According to one-shot HSE06 on r2SCAN+rVV10 orbitals and geometries, a free-standing slab model of the anatase (I41/amd) TiO2 (110) surface containing 12 cation layers (25 Å² surface cell, 3 H2O added to each of the top and bottom faces) (remark: not checked against measurements; some molecules are loosely bound and turn easily; sensitive to the arrangement of H; one-shot gaps come out too wide in this compound; the k-mesh can miss a band edge) has an electron affinity (EA) at the higher-vacuum-level face of 2.61 eV, an electron affinity relative to the lower of the film's two vacuum levels of 2.56 eV and a calculated band-gap energy (counting any surface states) of 4.3 eV.
At the HSE06 on r2SCAN+rVV10 geometries level, a free-standing (011) film of 8 cation layers cut from polar orthorhombic (Pca21) ZrO2 (polar axis c, at -3% biaxial strain, bare) (remark: not checked against measurements; it may have no barrier to the lower form; only metastable; the k-mesh can miss a band edge) shows an electron affinity E_vac − E_C (bulk E_C, surface with positive bound polarization charge) of 1.50 eV and an electron affinity χ of the negatively poled surface, referenced to the bulk conduction band minimum of 3.00 eV.
At the r2SCAN+rVV10 level, a free-standing (112) film of 8 cation layers cut from tetragonal (P42/nmc) Hf0.5Zr0.5O2 (indexed on a 3.6 × 3.6 × 5.2 Å cell, Hf and Zr in alternate planes, with 2 H2O taken up on each face per 37 Å² cell) (remark: not checked against measurements; it may have no barrier to the lower form; sensitive to the arrangement of H; only metastable; the k-mesh can miss a band edge) shows an electron affinity (EA) from the bulk conduction band minimum, higher-vacuum-level face of 2.13 eV and an electron affinity (EA) based on the bulk conduction band edge, on the side where the vacuum level is lower of 1.68 eV.
At the r2SCAN+rVV10 level, a free-standing (111) film of 5 cation layers cut from cubic (fluorite, Fm-3m) CeO2 (with 1 × (O replaced by 2 Cl) on each face per 51 Å² cell) (remark: not checked against measurements; the k-mesh can miss a band edge) shows an electron affinity from the bulk CBM, averaged over both surfaces of 5.92 eV.